DFT results

ωB97X-D3(BJ) predicts that the transition state of the gas-phase abstraction Ir(EtCp)(cod) + OH → Ir(cyclo[CH2CH2CHCHCH2CHCHCH])(EtCp) + H2O (doublet path; cod: 1,5-cyclooctadiene) has an imaginary frequency magnitude of 647 cm^-1, a q_Hirshfeld (first reactant fragment) of 0.14 e and a net spin population on the first reactant fragment of 0.32.

DFT (PBEsol) predicts that perovskite SrTiO₃ with 1 Y_Ti and 1 Ta_Ti substitutions in 8 formula units (lowest-energy config. found, stress σ = 0, s.g. P1) (remark: not checked against measurements) has a calculated band gap of 2.19 eV.

binary-encounter-Bethe (BEB) theory on Hartree-Fock orbitals with an ωB97M-V threshold gives gaseous AlCl(NiPr2) (name: chloro(diisopropylamido)aluminium) (remark: not checked against measurements) a peak total electron-impact ionisation cross-section of 23.7 Å² and an electron energy E_max at peak ionization cross section of 72 eV.

r²SCAN with HSE06 band edges gives the Ni_Cd defect in zinc-blende cadmium(II) sulfide (remark: this method missed its lab check on levels) a zero-phonon line for electron capture in charge state +1 of 1.63 eV, a structural relaxation energy after a defect of charge +1 captures an electron of 0.31 eV, a mean phonon energy of the q → q − 1 electron-capture transition with q = +1 of 31 meV, a Huang–Rhys factor S (lower bound, electron capture, q = +1) of 9.9, a classical CC-diagram barrier to nonradiative electron trapping by a defect of charge +1 of 1.42 eV and an emission bandwidth at 300 K for electron capture by a center of charge +1 of 0.31 eV.

one-shot HSE06 on r²SCAN+rVV10 orbitals and geometries predicts that a slab model of the monoclinic Hf₀.₅Zr₀.₅O₂ (100) surface (P21/c, free-standing, 6 cation layers) (alternating Hf/Zr layers, coverage of 2 H₂O per 27 Å² surface cell on each side) (remark: this method missed its lab check; sensitive to the arrangement of H; the k-mesh can miss a band edge) has an E_vac − E_VBM(bulk) averaged over both surfaces of 7.49 eV.

DFT (PBEsol) predicts that polar orthorhombic ZrO₂ (Pca2₁) with N on 6.25% of anion sites, charge-compensated by vacancies on 3.12% of O sites (zero stress, Zr₃₂O₅₈N₄ supercell, single domain, axis 1 ∥ long axis, axis 3 ∥ P (fluorite reference)) (remark: not checked against measurements; the polar phase is strongly distorted; a more distorted form of the stress-free polar phase is lower) has an elastic stiffness coefficient c44 (Voigt notation) of 69 GPa, an elastic stiffness coefficient c55 (Voigt notation) of 66 GPa and an elastic stiffness coefficient c66 (Voigt notation) of 92 GPa.

ωB97M-V/SMD//B3LYP-D4 with no outer waters predicts that the uncharged aqueous species [Sb(C₂H₄NO₂)(OH)₂(H₂O)] (roughly square pyramidal, singlet, ligand bound by 1 amine N and 1 carboxyl O; ligand, in any protonation state: glycinate) has an intrinsic atomic orbital partial charge on antimony of 1.58 e, an intrinsic atomic orbital charge on the glycinate ligand of -0.51 e, a mean IAO partial charge on the OH ligands of -0.56 e, a net charge on the water ligand from IAO population analysis of 0.05 e and a partial charge on the most positive H atom from intrinsic atomic orbital analysis of 0.416 e.

DFT (r2SCAN) predicts that an In atom (bonded to 7 O at 2.14 to 2.43 Å) in non-crystalline In–Ga–Zn oxide with [In]:[Ga]:[Zn] = 3:1:2 (quenched sample no. 6, free of defects) (remark: such values missed their lab check, which had only other elements; a learned potential made the glass) has a C_Q (e²qQ/h) of ¹¹⁵In of -122 MHz and a η_Q of 0.66.

r²SCAN + Boltzmann transport with electron-phonon scattering predicts that B11 TiAu [#129] (remark: this method missed its lab check) has an electron-phonon resistivity at 295 K along [100] of 12.7 μΩ·cm, a c-axis phonon-limited resistivity at 295 K of 32.3 μΩ·cm, a phonon-limited resistivity 3/Tr(σ) at 295 K of 15.9 μΩ·cm and an electron mean free path λ at 295 K, from the ρλ product and the phonon-limited resistivity of 8.71 nm.

rev-vdW-DF2 predicts that Al–Cl scission on Al/Sc-terminated Al₃Sc(111) (*Al(N(CH₃)₂)Cl → *Al(N(CH₃)₂) + *Cl) has a stretched Al-Cl bond length in the TS geometry (bond breaking) of 3.15 angstrom, a modulus of the imaginary harmonic frequency of the transition structure on a rigid slab of 60 cm^-1, a Q_ads^TS (Bader, net) of -0.61 e and a ΔE_ZPE‡ for the forward reaction of -0.03 eV.

DFT (r2SCAN) gives an In atom (bonded to 6 O; to 5 O without the defect; 3.80 Å from the defect) at interstitial H (charge -1; as H on metal; nearest metals Ga at 1.6 Å, Zn at 1.7 Å, Ga at 3.1 Å, Ga at 3.1 Å and Ga at 3.1 Å) in amorphous InGaZnO₄ with a low mass density of 5.53 g cm⁻³ (remark: not checked against measurements; a learned potential made the glass; usually not the lowest form at this charge; without the cell's charged background, about 0.2 eV higher per unit of positive charge; with the core hole its sign may differ) an In 1s BE shift (initial state only) vs. mean In BE of the defect-free film of -0.18 eV and an initial-state In 1s core-level shift (CLS) from the same atom's binding energy in the pristine structure of 0.12 eV.

DD-RSH-CAM predicts that As on Li's site in ferroelectric LiTaO3 [R3c] has a (4+/2+) CTL above the VBM of 3.89 eV and a (4+/2+) CTL below the CBM of 2.73 eV.